Q: What does r²SCAN+U give for the Cs2KCoF6(110) surface (Immm) (outermost layer F, subsurface 2 Cs, from the bulk band edges)?
A: The ionization energy is 6.40 eV.

Task: estimate the r²SCAN with HSE06 band edges result for V_Mg in MgGa2SiAs4 (I-42m).
Answer: ε(1-/2-) − E_v 0.75 eV and E_c − ε(1-/2-) 0.80 eV

Q: What does r²SCAN with HSE06 band edges give for V_La in La4Si2O7Se3 (I41/amd) (16h site at (0, 0.01, 0.33), under the most favorable growth conditions for the defect) (remark: further charges may be stable)?
A: The formation energy (charge +1, Fermi level at VBM) is 2.52 eV, the formation energy (charge -1, Fermi level at VBM) is 3.83 eV, the formation energy (charge -2, Fermi level at VBM) is 4.16 eV and the formation energy (charge -3, Fermi level at VBM) is 5.21 eV.

Task: estimate the r²SCAN+rVV10 result for a disordered solid solution of Cr0.25Bi1.75Te3 (R-3m).
Answer: average Bi–Te nearest-neighbor distance 3.16 Å and average Cr–Te nearest-neighbor distance 2.82 Å

Task: estimate the hybrid DFT (HSE06) result for the chalcopyrite AgAlS2(101) surface (outermost layer Ag, subsurface S, from the bulk band edges).
Answer: ionization energy 6.56 eV

Task: estimate the DFT (r2SCAN) result for the K3CaHP2O8(11-1) surface (C2/m) (outermost layer a half-occupied layer of K, subsurface O, from the bulk band edges).
Answer: ionization energy 5.05 eV

Q: What does r²SCAN+rVV10 with HSE06 band edges give for V_Cu in Cu2In2Te3S (C2) (in the growth limit that most favours this defect)?
A: The formation energy (charge 0, Fermi level at VBM) is 0.49 eV and the formation energy (charge -1, Fermi level at VBM) is 0.53 eV.

Task: estimate the DFT (r2SCAN) result for N_O-As_Si in α-quartz SiO2 (P3221) (remark: the host may rearrange around As_Si–N_O(-2)).
Answer: ε(0/2-) − E_v 5.07 eV

Task: estimate the DFT (r2SCAN) result for the ErAgPb(10-10) surface (P-62m) (outermost layer Ag, subsurface Pb).
Answer: E_vac − E_F 4.13 eV

Q: What does hybrid DFT (HSE06) give for Ga_Zr-Al_Zr in monoclinic ZrO2 (P21/c) (remark: the host may rearrange around Al_Zr–Ga_Zr(+1))?
A: The magnetic moment (q = +1) is 1 Bohr magnetons.

Q: What does r²SCAN with HSE06 band edges give for Al on Mg's site in Mg3ZnS4 (P-43m)?
A: The ε(1+/0) − E_v is 4.02 eV and the E_c − ε(1+/0) is 0.08 eV.

Q: What does r²SCAN with HSE06 band edges give for Te_O in LaAgOTe (P4/nmm) (in the growth limit that most favours this defect) (remark: further charges may be stable)?
A: The formation energy (charge +1, Fermi level at VBM) is 3.82 eV, the formation energy (charge 0, Fermi level at VBM) is 4.01 eV, the formation energy (charge -1, Fermi level at VBM) is 6.08 eV and the formation energy (charge -2, Fermi level at VBM) is 8.01 eV.